DFT results

- As2Ni2Sr (space group I4/mmm), biaxial ε∥ = +3%, (100) plane: r2SCAN meta-GGA average DOS within approximately ±0.2 eV of the Fermi level 0.627 states/eV per atom, E(ε) − E(0) 13.62 meV/atom, average in-plane stress (tensile positive) 3.909 GPa
- GaGeSb (space group R-3m): r2SCAN meta-GGA average DOS within approximately ±0.2 eV of the Fermi level 0.063 states/eV per atom
- La3O2S (space group P-3m1), on the lattice of La3N2S: r2SCAN meta-GGA average DOS within approximately ±0.2 eV of the Fermi level 0.436 states/eV per atom, ħω_p (directional average) 3.861 eV, in-plane Drude plasma frequency 3.455 eV, free-carrier plasma energy in the c direction 4.565 eV, orientation-averaged ρλ product 18.51 10⁻¹⁶ Ω m², basal-plane ρλ 21.54 10⁻¹⁶ Ω m²
- inverse Heusler Co2GaNi: HSEsol average DOS within approximately ±0.2 eV of the Fermi level 0.458 states/eV per atom, spin polarisation near the Fermi level -42.48 %, largest local magnetic moment (spin contribution) 1.927 μ_B
- C4Hf2NbSi (space group P3m1), at the lattice parameters of NbTi2SiC4: r²SCAN+D3(BJ) average DOS within approximately ±0.2 eV of the Fermi level 0.339 states/eV per atom
- C3Si2 (space group I41/amd): optB88-vdW average DOS within approximately ±0.2 eV of the Fermi level 0.136 states/eV per atom
- As2CuNiSr2 (space group P-6m2), at the lattice parameters of Sr2NiCuP2: r2SCAN meta-GGA average DOS within approximately ±0.2 eV of the Fermi level 0.319 states/eV per atom, ħω_p (directional average) 3.514 eV, in-plane Drude plasma frequency 4.303 eV, orientation-averaged ρλ product 27.14 10⁻¹⁶ Ω m², basal-plane ρλ 18.10 10⁻¹⁶ Ω m²
- Ag2Co3Ru3 (space group P3m1): GGA-PBEsol (remark: not the ground state) average DOS within approximately ±0.2 eV of the Fermi level 1.198 states/eV per atom, spin polarisation near the Fermi level -3.55 %, G_VRH 88.33 GPa, VRH-averaged elastic modulus E 233.0 GPa, stiffness matrix element C11 395.3 GPa, stiffness matrix element C12 171.5 GPa